With PBEsol on rescaled r²SCAN geometries, we obtain for Cl migration by the interstitial mechanism in HfB2 [P6/mmm] (remark: not checked against measurements) a migration energy for three-dimensional diffusion excluding zero-point energy of 0.99 eV and an E_m for 3D diffusion (incl. r2SCAN ZPE) of 0.96 eV.
With HISS, we obtain for an O vacancy with 2 N in place of 2 O beside it near the interface of amorphous Al2O3 on bixbyite In2O3(001) (depth into In₂O₃ (bixbyite) from interface 1: 0.0 Å) (remark: one site in one model; a metastable level in HSE06; involves a charge at which two N have bonded as N2 or its anion; includes a wider rearrangement of the stack; the same calculation in HSE06 missed its lab check) a +6/+5 ionization level above the VBM of bixbyite In₂O₃ of 2.05 eV and a +5/+4 ionization level above the VBM of bixbyite In₂O₃ of 1.31 eV.